DFT results

## Sr2GaTaO6 (I4/m, #87)
r²SCAN results
ΔHf: -3.05 eV/atom

## Th4C3O (Pm-3m, #221)
r²SCAN results
ΔHf: -1.09 eV/atom

## RbMgInF6 (F-43m, #216)
r²SCAN results
ΔHf: -3.23 eV/atom

## WAs2 (C2/m, #12)
r²SCAN results
ΔHf: -0.07 eV/atom

## ZrGeP (P4/nmm, #129)
r²SCAN results
ΔHf: -0.85 eV/atom

## TiAs2 (Pnnm, #58)
r²SCAN results
ΔHf: -0.69 eV/atom

## cotunnite-type TaON
r²SCAN results
ΔHf: -1.92 eV/atom

## Sr2Ir3Ga (R-3m)
r²SCAN results
ΔHf: -0.41 eV/atom